When the Fe–H complex (Fe_{Ga}–H_{i}) in beta-Ga2O3 (C2/m) (6-fold O-coordinated Ga site, mean distance 2.00 Å, total magnetic moment 5 μB for q = +1 and 4 μB for q = 0, metastable configuration for q = +1) is calculated with r²SCAN + one-dimensional multiphonon theory with HSE06 coupling (remark: from an extrapolated curve; other routes probably dominate; such values missed their lab check badly, and real capture can be far faster), the direct multiphonon capture cross-section at 300 K (electron capture at charge +1) is 7.1e-17 cm².
We ran r²SCAN + one-dimensional multiphonon theory with HSE06 coupling on an Al atom occupying a C lattice site in 4H-SiC (P6_3mc) (C_h site, net magnetic moment 1 μB at q = 0 and 0 μB at q = -1, not the lowest-energy form but a metastable one at q = -1) (remark: the same atoms are lower as another defect; from an extrapolated curve; other routes probably dominate; such values missed their lab check badly, and real capture can be far faster) and found that its direct multiphonon capture cross-section at 300 K (hole capture at charge -1) is 8.1e-20 cm².